Computed values

single osmium adatom on a bare InAs(110) surface / PBEsol (remark: the same calculation in r2SCAN+rVV10 missed its lab check on metal adatoms; the adatom is metastable, as it's lower once it enters or rearranges the surface) / adsorption energy from the free atom (negative if bound) -4.467 eV
SiF* + H* → HF* + Si* on Rh(100) / r2SCAN+rVV10//rev-vdW-DF2 (remark: not checked against measurements) / reaction energy (each species adsorbed separately) 2.06 eV
bimolecular gas-phase insertion step SiCl2 + Nb(CH3)3Cl2 → Nb(SiCl3)(CH3)3Cl / collision-limit rate theory on CCSD(T)//ωB97X-D3(BJ) (remark: the same calculation in ωB97M-V missed its lab check on rates; no saddle was found, and the real rate may be far lower; may be far slower at low pressure) / log10 of an upper bound on the rate constant in cm³ molecule⁻¹ s⁻¹ (100 °C, high-pressure limit) -9.6 / log10 of an upper bound on the rate constant in cm³ molecule⁻¹ s⁻¹ (200 °C, high-pressure limit) -9.5 / log10 of an upper bound on the rate constant in cm³ molecule⁻¹ s⁻¹ (300 °C, high-pressure limit) -9.5 / log10 of an upper bound on the rate constant in cm³ molecule⁻¹ s⁻¹ (400 °C, high-pressure limit) -9.5
amorphous Ta2O5 surface at a coverage of 4.7 OH per nm², Cl atom (in Cl3Si; bonded to Si; one of 3 alike) of reacted SiCl4 (split into Cl3Si (on O) and Cl (with no bond to the surface)), adsorption density 0.79 nm⁻² / r2SCAN+rVV10 (remark: one small patch, and a learned potential made the glass; the surface is metastable, as it has a lower form; other products may be lower) / bond length Cl-Si 2.03 Å / height above the adsorbate-free surface's top heavy atom -0.7 Å
B4 ZnO, Nb at the Zn position (Nb_Zn), defect charge of +3 / PBEsol (partly with r2SCAN force constants) + T-matrix (remark: not checked against measurements; the defect's scattering is probably a little low; a charged defect's resonance can depend on the cell's size; the change in the bonds probably reaches beyond the atoms calculated) / lowest resonant phonon-scattering frequency (sharp or broad, from the scattering phase shifts) 2.0 THz
sulfur atom adsorbed on the (100) surface of molybdenum, 1.3 × 10¹⁴ S atoms/cm², lowest-energy position / rev-vdW-DF2 (remark: this method missed its lab check on pure metals) / adsorption energy (S taken from gaseous H2S minus H2, negative if exothermic) -3.44 eV
initially clean Si(100)-p(2×2) buckled-dimer surface with Cl at a coverage of 10.2 × 10¹⁴ cm⁻², one impact of a neutral 35 eV Ar atom, 0° incidence, line of flight 1.55 Å from Cl located 0.7 Å under the top and 1.81 Å from Cl located 1.9 Å under the top, surface temperature 0 K, depths relative to the host's highest atom, below positive / r2SCAN molecular dynamics (remark: one trajectory, not a mean) / depth of the projectile (at 33.6 fs) 1.15 Å / depth of the projectile (at 36.3 fs) 1.38 Å / depth of the projectile (at 79.3 fs) 3.95 Å / depth of the projectile (at 270.3 fs) 3.23 Å / depth of the projectile (at 495.3 fs) 0.70 Å / depth of the projectile (at 648.3 fs) -2.40 Å
reaction Si2H6* → 2 SiH3* on Ni/Si-terminated NiSi(010) (axes b < a < c) / harmonic transition-state theory on RPBE//rev-vdW-DF2 (remark: an adsorbate has partly split) / log10 of the forward rate constant in s⁻¹ (200 °C) 9.3 / log10 of the forward rate constant in s⁻¹ (300 °C) 10.0 / log10 of the forward rate constant in s⁻¹ (400 °C) 10.4
bare TiN(100), ordered monolayer of the phosphonic acid C11H23O3P (R-PO(OH)2 → RPO3H* + ½ H2, R = undec-10-enyl), 3.74 molecules per nm², 1 per cell / rev-vdW-DF2 (remark: not checked against measurements) / reaction energy per molecule (from the uncoated surface and the gas, negative if favourable) -3.87 eV / reaction energy per area (from the uncoated surface and the gas, negative if favourable) -14.5 eV/nm² / work function of the uncoated surface 3.20 eV
amorphous In-Ga mixed oxide with a molar In-to-Ga ratio of 3:1, O atom (neighbours In at 2.06 Å (which has 5 O), In at 2.07 Å (5 O), In at 2.14 Å (5 O); 1.8 Å from the defect) at an O vacancy with one H 3.2 Å away (charge 0; as H on metal; the missing O was bonded to 4 In; the metals nearest to the vacant site are In at 1.9 Å, In at 2.0 Å, In at 2.4 Å, In at 3.8 Å and In at 3.8 Å) / HSE06 on r2SCAN geometries (remark: not checked against measurements; a learned potential made the glass; it may ionize in a larger cell; this form is never the stable one in HSE06) / isotropic ¹⁷O hyperfine coupling -52.7 MHz / principal ¹⁷O hyperfine value (smallest in size) -46.3 MHz / principal ¹⁷O hyperfine value (middle in size) -46.8 MHz / principal ¹⁷O hyperfine value (largest in size) -65.0 MHz
gas-phase dissociative ionization e⁻ + MoCl5(SMe) → MoCl5 + SMe⁺ (rearranged) + 2 e⁻ / B2GP-PLYP-D3(BJ)//ωB97X-D3(BJ) (remark: not checked against measurements) / thermochemical threshold energy at 0 K 8.74 eV
clean Ta(110), ordered monolayer of the carboxylic acid C7HF5O2 (R-COOH → RCOO* + ½ H2, R = pentafluorophenyl) / optB88-vdW on rev-vdW-DF2 geometries (remark: this kind of calculation missed its lab check; at one density or more, a carboxylate has bent over, and binds through its carbon too) / packing density with the lowest energy per molecule (out of 3.26, 3.72 and 4.35) 3.26 molecules/nm²
β-Ga2O3 (C2/m), Al on Ga's site next to Mg on Ga's site, charge +1, spin 1, on the Ga site with 6 O at a mean 2.00 Å and the Ga site with 6 O at a mean 2.00 Å, about C1 symmetry, nucleus: O with 2 Ga at 1.86 to 1.87 Å and 1 Al at 1.88 Å, 5.12 Å from the atom with the most spin / DD-PBE0 on HSE06 geometries / isotropic ¹⁷O hyperfine coupling a -5.27 MHz / axial ¹⁷O hyperfine coupling b (A∥ = a + 2b) -4.68 MHz / quadrupole coupling eQVzz/h of ¹⁷O 5.90 MHz / net spin on the atom (in its Voronoi cell) 0.051 electrons
OH-terminated amorphous InGaZnO4 (6.9 OH nm⁻²), band of the O-H stretch of OH bonded to Ga (one mode per cell) at the reacting site before the step O-SiH3* + H2O → O-SiH2(OH)* + H2 (earlier: SiH3(NiPr2) binds at O-H and loses NiPr2 as HNiPr2), 1.2 nm² supercell / r2SCAN+rVV10 (remark: one small patch, and a learned potential made the glass) / mean length of the stretching bonds 0.962 Å / Cartesian force constant between the bond's two atoms (along the bond) 50.0 eV/Å²
fluorinated bixbyite In2O3(111), with 3.4 bridging F per nm², recoil ejection of F from the surface, kick 25° from the outward normal at a random open azimuth to the F atom, which has 2 F-In bonds to the surface and is outermost, 1.78 nm² cell at 0 K, one trajectory after a recoil of 6.572 eV / r2SCAN molecular dynamics / greatest force pulling the F back 2.51 eV/Å / rise of the F at the greatest force 1.04 Å / angle of its flight from the normal (as the F comes clear) 49 degrees / kinetic energy of its lateral motion (as the F comes clear) 1.12 eV / kinetic energy of the slab (as the F comes clear) 0.49 eV / largest displacement in the slab (as the F comes clear) 0.34 Å
WN (Pm-3m), Ta diffusing interstitially / r²SCAN / Bader charge of Ta (in the lowest state) 1.97 e / magnetic moment of Ta (in the lowest state) 0 μB / relaxation volume (in the lowest state) 9.3 Å³ / shortest Ta-N distance (in the lowest state) 2.14 Å
transition state for the gas-phase ligand-exchange reaction RhCl3 + SiH2Cl2 → RhHCl2 + SiHCl3, reaction path with spin multiplicity 1 / ωB97X-D3(BJ) / Rh-Cl distance (breaking bond) 2.30 Å / Rh-Cl Mayer bond order (breaking bond) 0.85 / Si-H distance (breaking bond) 2.00 Å / Si-H Mayer bond order (breaking bond) 0.22 / Rh-H distance (forming bond) 1.52 Å / Rh-H Mayer bond order (forming bond) 0.70
gaseous Zr(OMe)4(NCMe), name: (acetonitrile)tetramethoxozirconium / B2GP-PLYP-D3(BJ)//ωB97X-D3(BJ) (remark: not checked against measurements) / vertical ionization energy 8.97 eV / adiabatic ionization energy 7.86 eV / anion vertical detachment energy (the anion is rearranged) 2.39 eV
4H-SiC, complex formed by Ti at the Si position and N at the C position (Ti_Si–N_C), 4H polytype, charge 0, spin 1/2, on the hexagonal site of C and the quasi-cubic site of Si, about Cs symmetry, nucleus: C with 3 Si at 1.85 Å and 1 Ti at 2.13 Å, 2.13 Å from the atom with the most spin / r2SCAN on HSE06 geometries (remark: in a test radical the isotropic part was over 25% off the all-electron value) / isotropic ¹³C hyperfine coupling a -13.2 MHz / axial ¹³C hyperfine coupling b (A∥ = a + 2b) -0.83 MHz
single Ti atom adsorbed on the Ag(111) surface at a biaxial tensile strain of 3% / transition-state theory on r2SCAN+rVV10 (remark: not checked against measurements; only a scale, as the barrier is under 3 kT) / rate per path of hopping in the easiest direction (25 °C) 6.9e+11 s⁻¹ / rate per path of hopping in the easiest direction (100 °C) 8.5e+11 s⁻¹ / rate per path of hopping in the easiest direction (250 °C) 1.1e+12 s⁻¹ / rate per path of hopping in the easiest direction (400 °C) 1.2e+12 s⁻¹
amorphous In-Ga mixed oxide with a molar In-to-Ga ratio of 2:1, Ga atom (neighbours O at 1.82, 1.85, 2.09 and 2.10 Å; H at 1.55 Å; nearest metal In at 3.20 Å; 1.55 Å from the defect) at an O vacancy holding one H (charge -1; as H on metal; the missing O was bonded to 1 In and 2 Ga; nearest metals Ga at 1.7 Å, Ga at 1.9 Å, In at 1.9 Å, In at 3.2 Å and In at 3.3 Å) / HSE06 on r2SCAN geometries (remark: such values missed their lab check; a learned potential made the glass; it may ionize in a larger cell; metals trap two of the electrons, and in HSE06 such forms are almost never as stable as charge +1) / quadrupole coupling C_Q of ⁷¹Ga -34.7 MHz / field-gradient asymmetry η 0.78
an O vacancy with 2 N in place of 2 O beside it near the interface of amorphous HfO2 on amorphous SiO2, 0.3 Å into the amorphous HfO2 from interface 1 / r²SCAN (remark: one site in one model; a lower structure may be missing; includes a wider rearrangement of the stack; not checked against measurements) / passivation reaction energy (negative if exothermic) exchanging atoms with N2 molecules and O2 molecules (Fermi level at mid-gap of amorphous HfO2) 5.80 eV
TiSi2 (Cmcm), Cl in an interstitial position (Cl_i), preferred site, Cl with 4 Si and 3 Ti as neighbors, host Si displaced from regular lattice positions / r²SCAN / shortest Cl-Si distance 2.12 Å / shortest Cl-Ti distance 2.28 Å / distance of Cl from the nearest ideal Si site (a vacated one) 1.09 Å
amorphous In-Ga-Zn oxide (In:Ga:Zn = 1:1:2), Ga atom (neighbours O at 1.81, 1.82 and 1.86 Å; nearest metal Ga at 2.85 Å; 1.98 Å from the defect) with the most spin in its sphere at an O vacancy with one H 3.4 Å away (charge 0; as H on metal; the missing O was bonded to 2 Ga and 1 Zn; the metals nearest to the vacant site are Ga at 1.3 Å, Ga at 2.0 Å, Zn at 2.6 Å, Zn at 3.1 Å and Zn at 3.4 Å) / LAK on r2SCAN geometries (remark: not checked against measurements; a learned potential made the glass; the isotropic part lacks core polarization; this form is never the stable one in HSE06) / isotropic ⁶⁹Ga hyperfine coupling 1080 MHz / principal ⁶⁹Ga hyperfine value (smallest in size) 1010 MHz / principal ⁶⁹Ga hyperfine value (middle in size) 1013 MHz / principal ⁶⁹Ga hyperfine value (largest in size) 1218 MHz